Computed values

Formula	Space group	Functional	Remark	B<sub>0</sub> [GPa]
GaNi<sub>2</sub>V	I4/mmm	PET-OMat-S (machine-learned potential)	doubtful: it relaxed to a cell whose proportions differ from the given one's by over 8%	180
Sc<sub>2</sub>AsO	R-3m	SevenNet-0 (machine-learned potential)	doubtful: it relaxed to a cell whose proportions differ from the given one's by over 8%	116
ScLa<sub>3</sub>O<sub>6</sub>	R3	MACE-MPA-0 (machine-learned potential)	-	112
La<sub>4</sub>PSe<sub>3</sub>	I4/mmm	DFT-PBEsol	-	78
Ni<sub>2</sub>PtCo	P4/mmm	EAM (force field)	-	204
PtCa<sub>2</sub>As<sub>2</sub>	C2/m	PET-OMat-S (machine-learned potential)	-	60
CoHf<sub>2</sub>Ge<sub>2</sub>	P4/mbm	MACE-MPA-0 (machine-learned potential)	-	148
RhIrLa<sub>6</sub>O<sub>14</sub>	C2/m	MACE-MPA-0 (machine-learned potential)	-	109
AlIn<sub>2</sub>NAs<sub>2</sub>	P3m1	PET-MAD-S 1.6 (machine-learned potential)	-	76
TaNbN2	P-62m	DFT-PBEsol	-	351
Cd3Hg2S3Se2	C2	PET-MAD-S 1.6 (machine-learned potential)	-	53
Sr<sub>4</sub>PoS<sub>3</sub>	Pm-3m	DFT-HSE06	-	43
CaMgS2O8	P-3m1	DFT-r2SCAN	-	84
AuScBa	P4/nmm	PET-OMAD-S (machine-learned potential)	-	40
ordered Ca<sub>3</sub>Sn<sub>0.25</sub>Si<sub>0.75</sub>O	Pm	MACE-MPA-0 (machine-learned potential)	doubtful	60
GeCr<sub>2</sub>VSeS<sub>5</sub>	P1	MACE-MPA-0 (machine-learned potential)	-	67